Computed values

1. surface step CH₂C(O)CHC(CH)O* + O* → CH₂C(O)CHC(C)O* + OH* on the (0001) face of ruthenium: optB88-vdW//rev-vdW-DF2 (remark: the same calculation in rev-vdW-DF2 missed its lab check) activation energy Ea (reference: reactants adsorbed separately) 1.56 eV
2. the reaction MoCp(CO)2(NO)* + O* → MoCp(CO)(NO)* + CO2* on Mo(110): optB88-vdW//rev-vdW-DF2 (remark: the same calculation in rev-vdW-DF2 missed its lab check; only an estimate, as no saddle converged) activation energy Ea (reference: reactants adsorbed separately) 2.26 eV
3. the reaction CH2CHCHCH2O* + O* → CH2CHCHCHO* + OH* on Rh(211): RPBE//rev-vdW-DF2 activation energy Ea (reference: reactants adsorbed separately) 1.47 eV